| Crystal | System | Functional | Remark | Result |
|---|---|---|---|---|
| amorphous TiO2 with 4.1 OH per nm² | reaction O-H* + Mo(MeCp)(CO)2(NO) → O-Mo(CO)2(NO)* + MeCpH (Mo(MeCp)(CO)2(NO) = dicarbonyl(methylcyclopentadienyl)(nitrosyl)molybdenum), 1.46 nm² cell | HSE06-D3(BJ)//r2SCAN+rVV10 | not checked against measurements; one patch of a glass that a learned potential made | reaction energy to the adsorbed products, relative to the separated reactants -0.59 eV; overall reaction energy, separated reactants to separated products 0.55 eV; byproduct desorption energy, E_des 1.14 eV |
| otherwise H-covered Si(001)-2×1, with one Ga atom just under the site | reaction Ge2H6(g) → GeH3* + GeH3* (dissociative adsorption) at the two atoms of one dimer (bare Si and bare Si), 2.36 nm² cell | HSE06-D3(BJ)//r2SCAN+rVV10 | not checked against measurements; other bonds change too; the product isn't quite the equation's | reaction energy from separated reactants to product -0.90 eV |
| F-transfer step from adsorbed OC(O)CC(O)CF2O to the Cu(111) surface, OC(O)CC(O)CF2O* → OC(O)CC(O)CFO* + F* | - | r2SCAN+rVV10//rev-vdW-DF2 | not checked against measurements | energy change of the surface reaction, each species adsorbed on its own -0.43 eV |
| the reaction SiClF2* → SiClF* + F* on Si-terminated PtSi(011) (axes b < a < c) | - | RPBE//rev-vdW-DF2 | not checked against measurements | energy change of the surface reaction, each species adsorbed on its own -0.03 eV |
| the reaction RuCl(CO)3* → RuCl(CO)2* + CO* on Ru(0001) | - | RPBE//rev-vdW-DF2 | this method puts whole depositions too far uphill | energy change of the surface reaction, each species adsorbed on its own -0.11 eV |
| SiBr* + H* → HBr* + Si* on an Si-terminated NbSi2(10-12) slab | - | RPBE//rev-vdW-DF2 | not checked against measurements | energy change of the surface reaction, each species adsorbed on its own 1.43 eV |
| loss of one H atom from adsorbed AlHF2 to the Al/Ni-terminated NiAl(110) surface, leaving AlF2* and H* | - | rev-vdW-DF2 | this method puts whole depositions too far uphill | energy change of the surface reaction, each species adsorbed on its own -0.12 eV |
| CH3N(CH)CCH* fragmentation step giving CH3NCCH* + CH* on a CoAl(110) slab with an Al/Co mixed termination | - | r2SCAN+rVV10//rev-vdW-DF2 | not checked against measurements; the slab's lower magnetic state isn't used | energy change of the surface reaction, each species adsorbed on its own -0.16 eV |
| FSG (SiOF) with 7 at.% F (modeled as Si36F8O68) | reaction Si-F + H2O → Si-OH + HF of one molecule with one Si-F bond, average of 3 typical bonds | PBE0-D3(BJ) on r2SCAN+rVV10 geometries | the same calculation in r2SCAN+rVV10 missed its lab check on reaction energies; the glass is a bond-switching model | final-state energy relative to the free reactant molecule and pristine glass (by-product in the gas phase, negative if exoergic) 0.28 eV |
| the reaction CH3* → CH2* + H* on Co/Si-terminated CoSi(100) | - | r2SCAN+rVV10//rev-vdW-DF2 | not checked against measurements; the slab's lower magnetic state isn't used | energy change of the surface reaction, each species adsorbed on its own 0.53 eV |
| reaction Al(CH3CH(CH2)CH3)(MeCp)* → Al(MeCp)* + CH3CH(CH2)CH3* on Al/Sc-terminated Al3Sc(111) | - | RPBE//rev-vdW-DF2 | this method puts whole depositions too far uphill | energy change of the surface reaction, each species adsorbed on its own -0.38 eV |
| a-Ta2O5 with a surface OH coverage of 4.7 per nm² | reaction O-H* + HfCp2Me2 → O-Hf(C5H5)2Me* + CH4 (HfCp2Me2 = bis(cyclopentadienyl)dimethylhafnium), 1.27 nm² surface unit cell | rev-vdW-DF2//r2SCAN+rVV10 | not checked against measurements; one patch of a glass that a learned potential made; the slab has a lower form | reaction energy to the adsorbed products, relative to the separated reactants -2.95 eV; overall reaction energy, separated reactants to separated products -2.75 eV; byproduct desorption energy, E_des 0.20 eV |
| SiF2(ads) → SiF(ads) + F(ads) on Si-terminated IrSi(011) (axes b < a < c) | - | optB88-vdW//rev-vdW-DF2 | not checked against measurements | energy change of the surface reaction, each species adsorbed on its own 0.16 eV |
| amorphous Si3N4 with 4.3 NH2 and 4.3 NH per nm², carrying the product of N-H* + RuCp2 → N-Ru(C5H5)* + CpH | reaction Ru(C5H5)* + H2 → RuH* + CpH, 1.16 nm² surface unit cell | ωB97M-V//r2SCAN+rVV10 | not checked against measurements; its edge-sharing tetrahedra may be unusually reactive; one patch of a glass that a learned potential made; the reference surface relaxed to a lower form; the slab has a lower form; the surface rearranged as it relaxed | overall reaction energy, separated reactants to separated products 2.86 eV |
| amorphous Al2O3 with 7.2 OH per nm² | reaction O-H* + TiCl4 → O-TiCl3* + HCl, 1.11 nm² cell | HSE06-D3(BJ)//r2SCAN+rVV10 | not checked against measurements; one patch of a glass that a learned potential made; other bonds change too; the slab has a lower form | reaction energy to the adsorbed products, relative to the separated reactants -1.53 eV; overall reaction energy, separated reactants to separated products -1.07 eV; byproduct desorption energy, E_des 0.45 eV |
| Ir(111): BH2OC(CF3)(CHC(CF3)(O))* -> BHOC(CF3)(CHC(CF3)(O))* + H* | - | rev-vdW-DF2 | not checked against measurements; a bond is so stretched that an adsorbate may be little more than its pieces | energy change of the surface reaction, each species adsorbed on its own -0.47 eV |
| SiCl2OC(CH3)(CHC(CH3)(O))(ads) → SiClOC(CH3)(CHC(CH3)(O))(ads) + Cl(ads) on NiSi(111) (Ni/Si-terminated) | - | RPBE//rev-vdW-DF2 | not checked against measurements; the surface itself rearranges | energy change of the surface reaction, each species adsorbed on its own -0.44 eV |
| reaction Ni(tmeda)Cl2* + SiH3* → Ni(tmeda)Cl* + SiH3Cl* on Si-terminated NiSi2(111) | tmeda: tetramethylethylenediamine | RPBE//rev-vdW-DF2 | this method puts whole depositions too far uphill | energy change of the surface reaction, each species adsorbed on its own -0.65 eV |
| otherwise H-saturated Si(001)(2×1) | reaction SiCl2(g) → SiCl2* (addition to dangling bonds; the Si atom bridges the two sites) at the two atoms of one dimer (bare Ge and bare Ge), surface cell area 2.36 nm² | HSE06-D3(BJ)//r2SCAN+rVV10 with a ωB97M-V cluster correction | not checked against measurements | reaction energy from separated reactants to product -2.16 eV |
| bare Mo(110) surface | reaction MoO2(acac)2 → C10H13MoO6* + H* (by C-H scission; MoO2(acac)2 = bis(acetylacetonato)dioxomolybdenum) at a full inhibitor layer of (dimethylamino)trimethylsilane (bound by SiMe3(NMe2) → SiC5H14N* + ½ H2; 2.0 per nm²), 1.54 nm² surface unit cell | r2SCAN+rVV10 | not checked against measurements; the inhibitors move aside, over an unknown barrier | reaction energy to the adsorbed products, relative to the separated reactants -5.42 eV |
| CH2NH* → CH2* + NH* on Si-terminated Mo3Si(110) | - | rev-vdW-DF2 | not checked against measurements | energy change of the surface reaction, each species adsorbed on its own -0.20 eV |
| the reaction RuCl4* + AlH3* → AlH3Cl* + RuCl3* on Al-terminated RuAl(100) | - | RPBE//rev-vdW-DF2 | this method puts whole depositions too far uphill; a bond is so stretched that an adsorbate may be little more than its pieces | energy change of the surface reaction, each species adsorbed on its own -0.78 eV |
| *Ni(CO) → *Ni + *CO on Ni(111) | - | RPBE//rev-vdW-DF2 | this method puts whole depositions too far uphill | energy change of the surface reaction, each species adsorbed on its own -0.14 eV |
| a-SiO2 with a surface OH coverage of 4.1 per nm² | reaction [C2H3O2]* + HfCp2Me2 → Me* + [C2H3O2]Hf(C5H5)2Me (HfCp2Me2 = bis(cyclopentadienyl)dimethylhafnium) at a full inhibitor layer of acetic acid (bound by AcOH + OH* → C2H3O2* + H2O; 3.4 per nm²), 1.45 nm² surface unit cell | rev-vdW-DF2//r2SCAN+rVV10 | not checked against measurements; one patch of a glass that a learned potential made; the separated products may be too high; the slab has a lower form | overall reaction energy, separated reactants to separated products -0.94 eV |
| the reaction CH3Cl* → CH3* + Cl* on Si-terminated C54-TiSi2(111) | - | optB88-vdW//rev-vdW-DF2 | not checked against measurements | energy change of the surface reaction, each species adsorbed on its own -1.24 eV |
| reaction MoO2Cl2* + SiCl3* → MoO2Cl* + SiCl4* on Mo/Si-terminated tetragonal MoSi2(110) | - | rev-vdW-DF2 | this method puts whole depositions too far uphill | energy change of the surface reaction, each species adsorbed on its own 0.53 eV |
| bare W(110) | reaction [S]* + Mo(NtBu)2(NMe2)2 → NMe2* + [S]Mo(NtBu)2(NMe2)* (Mo(NtBu)2(NMe2)2 = bis(tert-butylimido)bis(dimethylamido)molybdenum) at a full inhibitor layer of butanethiol (bound by BuSH → C4H9* + S* + ½ H2; 2.7 per nm²), 1.48 nm² cell | optB88-vdW//r2SCAN+rVV10 | not checked against measurements; the separated products may be too high | overall reaction energy, separated reactants to separated products 3.33 eV |
| bare Pt(111) surface | reaction EtOH → OEt* + H* (by O-H scission; EtOH = ethanol), 1.07 nm² surface unit cell | RPBE//r2SCAN+rVV10 | not checked against measurements; its electronic state is in doubt | reaction energy from the separated reactants to the adsorbed products, with the surface annealed 1.11 eV |
| amorphous SiO2 with one OH group to six Si (modelled as Si36O75H6) | reaction Si-O + HF → Si-F + H-O of one molecule with one Si-O bond, at one 1.62 Å bond picked as typical, with the attacked Si bonded to 4 O, and the leaving O to 2 Si at an angle of 142° to the bond | rev-vdW-DF2 on r2SCAN+rVV10 geometries | the same calculation in r2SCAN+rVV10 missed its lab check on reaction energies; the glass is a bond-switching model | reaction energy relative to the gas-phase molecule and the pristine glass (negative = exothermic) -0.04 eV |
| hybrid organosilica glass (SiCOH) with CH2 substituted for one in four bridging oxygens (simulation cell Si32C16O48H32) | reaction Si-C + H2 → Si-H + H-C of one molecule with one Si-C bond, attack at the Si of one SiO2C2 unit, 1.88 Å bond taken as typical, leaving C attached to 2 H and 2 Si at 107°, 108° and 118° to this bond | r2SCAN on r2SCAN+rVV10 geometries | the same calculation in r2SCAN+rVV10 missed its lab check on reaction energies; the glass is a bond-switching model | reaction energy relative to the gas-phase molecule and the pristine glass (negative = exothermic) 0.46 eV |
| Si(100)-(2×1), with one H on each dimer atom | etch step (*Si)SiF3 + HCl(g) → *SiH + SiClF3(g) (HCl breaking the last Si-Si back bond; once the site has reacted with 2 HF), 1.18 nm² cell | RPBE//r2SCAN+rVV10 | not checked against measurements; other bonds change too; the product probably lies well above its usual form | overall reaction energy, separated reactants to separated products -0.48 eV |
| reaction AlH(CH3)2* → Al(CH3)2* + H* on Al-terminated θ-CuAl2(001) precovered with 15.7 Al per nm² | 1.46 nm² surface supercell | rev-vdW-DF2 | this method puts whole depositions too far uphill | energy change of the surface reaction, each species adsorbed on its own 0.18 eV |